crystal & case & theory & remark & HOMO energy relative to the vacuum level on the atom's side [eV] & LUMO energy relative to the vacuum level on the atom's side [eV] \\
\hline
one Fe atom on a substrate-free 1T-HfS$_{2}$ single layer with an isolated S vacancy in the upper atomic plane of S & landing site when arriving from above, periodic 47-atom sheet & r2SCAN+rVV10 & - & -5.33 & -4.82 \\
Sb/1H-WSe$_{2}$ free-standing monolayer with two adjacent top-face Se monovacancies (one Sb atom) & landing site when arriving from above, periodic 79-atom sheet & HSE06+rVV10 on r2SCAN+rVV10 geometries & - & -5.56 & -5.01 \\
one rhodium atom on an unsupported 1H-phase WS$_{2}$ monolayer with one sulfur vacancy on the upper side & landing site when arriving from above, periodic 80-atom sheet & r2SCAN+rVV10 & - & -5.52 & -4.95 \\
one Sb atom on a free-standing trigonal-prismatic (1H) MoTe$_{2}$ monolayer lacking one Te atom in the upper face and the Te atom directly beneath it & adatom binding site, substrate supercell of 61 atoms & HSE06+rVV10 on r2SCAN+rVV10 geometries & - & -5.22 & -4.75 \\
one Co atom on unsupported monolayer h-BN with one missing N atom & landing site when arriving from above, periodic 71-atom sheet & r2SCAN+rVV10 & - & -4.51 & -2.34 \\
single Ag adatom on free-standing monolayer h-BN with one B monovacancy under 6% biaxial tensile strain & adatom binding site, substrate supercell of 71 atoms & HSE06+rVV10 on r2SCAN+rVV10 geometries & - & -6.52 & -4.27 \\
single Ga atom on freestanding GaS monolayer with one S vacancy in the top S layer & landing site when arriving from above, periodic 63-atom sheet & HSE06+rVV10 on r2SCAN+rVV10 geometries & - & -5.40 & -4.33 \\
single Bi atom on unsupported 1H-phase WS$_{2}$ monolayer with a pore left by removing one W and its full shell of six S & adatom binding site, substrate supercell of 74 atoms & HSE06+rVV10 on r2SCAN+rVV10 geometries & - & -5.80 & -5.34 \\
one In atom on a free-standing trigonal-prismatic (1H) MoSe$_{2}$ monolayer lacking one Se atom in the upper face and the Se atom directly beneath it & adatom binding site, substrate supercell of 79 atoms & r2SCAN+rVV10 & - & -4.90 & -4.33 \\
one Mg atom on a perfect GaS monolayer without a substrate & adatom binding site, substrate supercell of 64 atoms & r2SCAN+rVV10 & - & -4.76 & -3.68 \\
Mn/1H-WS$_{2}$ free-standing monolayer with two adjacent top-face S monovacancies (one Mn atom) & landing site when arriving from above, periodic 79-atom sheet & HSE06+rVV10 on r2SCAN+rVV10 geometries & - & -5.72 & -4.18 \\
single Hf atom on freestanding pristine monolayer 1T-HfSe$_{2}$ & adatom binding site, substrate supercell of 48 atoms & HSE06+rVV10 on r2SCAN+rVV10 geometries & - & -5.01 & -4.40 \\
single Mg atom on freestanding pristine monolayer WSe$_{2}$ in the 1H phase & adatom binding site, substrate supercell of 81 atoms & HSE06+rVV10 on r2SCAN+rVV10 geometries & - & -4.66 & -3.48 \\
one Au atom on free-standing monolayer 1T-ZrS2 with two S vacancies, one in each face and as close as they can be & where it lands, in a periodic sheet of 46 atoms & r2SCAN+rVV10 & - & -5.16 & -5.05 \\
single Zn atom on free-standing ML h-BN with an N-rich 5-7 tilt grain boundary (N-N bonds, misorientation 21.8°) & landing site when arriving from above, periodic 96-atom sheet & r2SCAN+rVV10 & the cell has a second, opposite boundary & -5.44 & -2.09 \\
single Au atom on freestanding pristine monolayer WS$_{2}$ in the 1H phase & adatom binding site, substrate supercell of 81 atoms & r2SCAN+rVV10 & - & -5.20 & -4.30 \\
lone Li atom on a one-layer-thick, defect-free h-BN membrane without a substrate & adatom binding site, substrate supercell of 72 atoms & HSE06+rVV10 on r2SCAN+rVV10 geometries & - & -3.09 & -1.75 \\
one Ag atom on free-standing monolayer GaSe with one Se vacancy in the upper face & where it lands from above, in a periodic sheet of 63 atoms & r2SCAN+rVV10 & - & -4.39 & -3.86 \\
single Cr atom on a freestanding h-BN monolayer with a tetravacancy made by removing one boron atom and its three nearest neighbours & adatom binding site, substrate supercell of 68 atoms & HSE06+rVV10 on r2SCAN+rVV10 geometries & - & -3.01 & -2.39 \\
one iridium atom on an unsupported 1H-phase WSe$_{2}$ monolayer with one selenium vacancy on the upper side & landing site when arriving from above, periodic 80-atom sheet & HSE06+rVV10 on r2SCAN+rVV10 geometries & - & -5.33 & -4.29 \\
one Pd atom on unsupported monolayer h-BN with one missing N atom & landing site when arriving from above, periodic 71-atom sheet & HSE06+rVV10 on r2SCAN+rVV10 geometries & - & -3.60 & -2.27 \\
single Ga atom on freestanding pristine monolayer 1T-PtSe$_{2}$ & adatom binding site, substrate supercell of 48 atoms & r2SCAN+rVV10 & the spin state depends on the k-mesh & -4.51 & -4.30 \\
single Rh atom on freestanding pristine monolayer 1T-ZrS$_{2}$ & adatom binding site, substrate supercell of 48 atoms & r2SCAN+rVV10 & - & -5.87 & -5.53 \\
lone Al atom on a one-layer-thick, defect-free h-BN membrane without a substrate & adatom binding site, substrate supercell of 72 atoms & r2SCAN+rVV10 & - & -3.16 & -2.43 \\
single Rh atom on freestanding pristine monolayer 1T-HfSe$_{2}$ & adatom binding site, substrate supercell of 48 atoms & r2SCAN+rVV10 & - & -5.43 & -5.21 \\
one Fe atom on free-standing monolayer 1H-MoS2 with O in place of one S of the upper face & where it lands from above, in a periodic sheet of 81 atoms & r2SCAN+rVV10 & - & -4.60 & -4.19 \\
single Zn atom on freestanding pristine monolayer WS$_{2}$ in the 1H phase & adatom binding site, substrate supercell of 81 atoms & r2SCAN+rVV10 & - & -5.81 & -4.00 \\
one Ag atom on free-standing monolayer 1T-ZrS2 with one S vacancy in the upper face & where it lands from above, in a periodic sheet of 47 atoms & HSE06+rVV10 on r2SCAN+rVV10 geometries & the spin state depends on the k-mesh & -5.19 & -4.90 \\
one aluminum atom on an unsupported 1H-phase MoSe$_{2}$ monolayer with one selenium vacancy on the upper side & landing site when arriving from above, periodic 80-atom sheet & HSE06+rVV10 on r2SCAN+rVV10 geometries & - & -5.72 & -4.42 \\
single Sb atom on unsupported 1H-phase MoS$_{2}$ monolayer with a pore left by removing one Mo and its full shell of six S & adatom binding site, substrate supercell of 74 atoms & r2SCAN+rVV10 & - & -5.66 & -5.48 \\
one Au atom on free-standing monolayer 1H-MoS2 with one S vacancy in the upper face, at 4% biaxial tension & where it lands from above, in a periodic sheet of 80 atoms & r2SCAN+rVV10 & - & -5.36 & -5.09 \\
single Cu atom on unsupported 1H-phase WSe$_{2}$ monolayer with a W vacancy and three of the Se atoms bonded to it also missing, cut from the upper face & landing site when arriving from above, periodic 77-atom sheet & r2SCAN+rVV10 & - & -5.15 & -4.87 \\